First-principles data

crystal & case & functional & remark & nearest Co neighbor distance of the Cu solute [Å] & nearest Ti neighbor distance of the Cu solute [Å] & nearest Si neighbor distance of the Cu solute [Å] & Q_Bader(Cu solute) [e] & Hirshfeld-partitioned magnetic moment of solute Cu [μB] & atomic volume of the Cu solute (Voronoi) [Å^3] \\
\hline
Si-site Cu at the coincidence heterointerface of CoSi2(111) (Si termination) with Ti(0001) & minimum-energy site, one solute / 0.86 nm², 7:12 surface supercell match, θ = 10.9°, Ti strains -2.2% and -2.2% & r²SCAN & an idealized interface, with no sites tried inside the Ti; the partner has distorted; the host has moments that may be an artifact; the interface was relaxed in a higher electronic state & 2.37 & 2.53 & 2.69 & -0.67 & 0.03 & 12.8 \\